Crystal & Space group & Method & Remark & Formation energy [eV atom⁻¹] \\
\hline
Mg$_2$AuGaSe$_4$ & I$\bar{4}$2m, #121 & r2SCAN+D3(BJ) & - & -0.90 \\
Ta$_2$Nb$_5$ & R$\bar{3}$m, #166 & MACE-MPA-0 (machine-learned potential) & - & 0.00 \\
MgVFe$_4$ & F$\bar{4}$3m, #216 & PET-OMat-S (machine-learned potential) & - & -0.03 \\
YTiInGa & F-43m & SOGGA & not the ground state & -0.30 \\